LAK on r2SCAN geometries run on amorphous oxide of In and Ga in the atomic ratio 2:1, O atom (bonded to 3 In; 2.07 Å from the defect) at an O vacancy holding two H (charge +2; as one H on metal and a hydroxyl; the missing O was bonded to 4 In; nearest metals In at 2.1 Å, In at 2.2 Å, In at 2.5 Å, In at 2.6 Å and Ga at 3.6 Å) (remark: such values missed their lab check; a learned potential made the glass) finished: ¹⁷O quadrupole coupling C_Q (eQV_zz/h) = 5.51 MHz
r²SCAN run on amorphous oxide of In and Ga in the atomic ratio 1:1, O atom (bonded to 2 In and 1 Ga; 3.65 Å from the defect) at interstitial H (charge -1; as a hydroxyl; nearest metals Ga at 2.5 Å, In at 2.5 Å, In at 2.7 Å, In at 2.7 Å and In at 2.8 Å) (remark: such values missed their lab check; a learned potential made the glass; it may ionize in a larger cell; metals trap two of the electrons, and in HSE06 such forms are almost never as stable as charge +1; includes a lasting rearrangement of the glass) finished: ¹⁷O quadrupole coupling C_Q (eQV_zz/h) = 3.03 MHz, η_Q = 0.51
r2SCAN with semicore states run on amorphous oxide of Ga and Zn in the atomic ratio 1:1, O atom (bonded to 2 Ga and 1 Zn at 1.84 to 1.97 Å), defect-free, melt-quenched sample 6 (remark: such values missed their lab check; a learned potential made the glass; the sign means little, as η is near 1) finished: ¹⁷O quadrupole coupling C_Q (eQV_zz/h) = 3.86 MHz
LAK on r2SCAN geometries run on amorphous oxide of In and Zn in the atomic ratio 2:1, O atom (bonded to 4 In; 2.67 Å from the defect) at an O vacancy holding one H (charge -1; as H on metal; the missing O was bonded to 3 In and 1 Zn; nearest metals In at 1.9 Å, In at 2.1 Å, In at 2.6 Å, Zn at 2.7 Å and In at 2.9 Å) (remark: such values missed their lab check; a learned potential made the glass; it may ionize in a larger cell; metals trap two of the electrons, and in HSE06 such forms are almost never as stable as charge +1) finished: ¹⁷O quadrupole coupling C_Q (eQV_zz/h) = -1.31 MHz
HSE06 on r2SCAN geometries run on amorphous oxide of Ga and Zn in the atomic ratio 1:2, O atom (bonded to 2 Ga and 2 Zn; 3.52 Å from the defect) at an O vacancy (charge +2; the missing O was bonded to 1 Ga and 2 Zn; nearest metals Zn at 2.3 Å, Zn at 2.6 Å, Ga at 2.9 Å, Zn at 3.1 Å and Zn at 3.1 Å) (remark: such values missed their lab check; a learned potential made the glass) finished: ¹⁷O quadrupole coupling C_Q (eQV_zz/h) = 1.72 MHz
r²SCAN run on non-crystalline In–Ga–Zn oxide with [In]:[Ga]:[Zn] = 1:4:1, O atom (bonded to 4 Ga; to 3 Ga without the defect; 3.81 Å from the defect) at an O vacancy holding one H (charge -1; as H on metal; the missing O was bonded to 1 In, 1 Ga and 2 Zn; nearest metals Zn at 1.9 Å, Zn at 2.0 Å, Ga at 2.2 Å, In at 2.2 Å and Ga at 3.4 Å) (remark: such values missed their lab check; a learned potential made the glass; metals trap two of the electrons, and in HSE06 such forms are almost never as stable as charge +1; includes a lasting rearrangement of the glass) finished: ¹⁷O quadrupole coupling C_Q (eQV_zz/h) = -4.76 MHz, η_Q = 0.84
HSE06 on r2SCAN geometries run on amorphous In-Ga-Zn oxide (In:Ga:Zn = 2:1:2), O atom (bonded to 3 In; 3.10 Å from the defect) at an O vacancy holding one H (charge +1; as H on metal; the missing O was bonded to 1 In, 1 Ga and 1 Zn; nearest metals Ga at 1.7 Å, In at 2.3 Å, Zn at 2.4 Å, In at 3.3 Å and Zn at 3.3 Å) (remark: such values missed their lab check; a learned potential made the glass) finished: ¹⁷O quadrupole coupling C_Q (eQV_zz/h) = 4.41 MHz
r²SCAN run on amorphous In-Zn oxide (In:Zn = 1:1), O atom (bonded to 1 In and 2 Zn; 3.64 Å from the defect) at an O vacancy holding one H (charge +1; as H on metal; the missing O was bonded to 1 In and 2 Zn; nearest metals Zn at 1.7 Å, Zn at 1.9 Å, In at 2.2 Å, Zn at 3.3 Å and Zn at 3.5 Å) (remark: such values missed their lab check; a learned potential made the glass) finished: ¹⁷O quadrupole coupling C_Q (eQV_zz/h) = 4.66 MHz, η_Q = 0.20
LAK on r2SCAN geometries run on amorphous In-Ga oxide (In:Ga = 1:2), O atom (bonded to 2 In and 1 Ga at 1.79 to 2.23 Å), defect-free, quenched sample 4 (remark: such values missed their lab check; a learned potential made the glass) finished: ¹⁷O quadrupole coupling C_Q (eQV_zz/h) = 4.86 MHz
HSE06 on r2SCAN geometries run on non-crystalline In–Ga–Zn oxide with [In]:[Ga]:[Zn] = 2:1:1, O atom (bonded to 2 In, 1 Ga and 1 Zn; 2.75 Å from the defect) at an O vacancy holding one H (charge -1; as H on metal; the missing O was bonded to 1 In and 2 Ga; nearest metals Ga at 1.9 Å, Ga at 2.0 Å, In at 2.3 Å, In at 3.0 Å and Zn at 3.5 Å) (remark: such values missed their lab check; a learned potential made the glass; it may ionize in a larger cell; metals trap two of the electrons, and in HSE06 such forms are almost never as stable as charge +1) finished: ¹⁷O quadrupole coupling C_Q (eQV_zz/h) = -3.41 MHz
HSE06 on r2SCAN geometries run on non-crystalline In–Ga–Zn oxide with [In]:[Ga]:[Zn] = 1:3:6, O atom (bonded to 1 Ga and 3 Zn; 3.04 Å from the defect) at interstitial H (charge -1; as a hydroxyl; nearest metals Zn at 2.5 Å, Ga at 2.5 Å, Zn at 2.5 Å, Ga at 2.7 Å and Zn at 3.0 Å) (remark: such values missed their lab check; a learned potential made the glass; metals trap two of the electrons, and in HSE06 such forms are almost never as stable as charge +1; includes a lasting rearrangement of the glass) finished: ¹⁷O quadrupole coupling C_Q (eQV_zz/h) = -1.71 MHz
HSE06 on r2SCAN geometries run on amorphous oxide of In and Zn in the atomic ratio 5:1, O atom (bonded to 4 In; 2.97 Å from the defect) at an O vacancy holding one H (charge +1; as H on metal; the missing O was bonded to 3 In and 1 Zn; nearest metals In at 1.8 Å, In at 2.0 Å, Zn at 2.2 Å, In at 2.4 Å and In at 3.4 Å) (remark: such values missed their lab check; a learned potential made the glass; includes a lasting rearrangement of the glass) finished: ¹⁷O quadrupole coupling C_Q (eQV_zz/h) = -2.94 MHz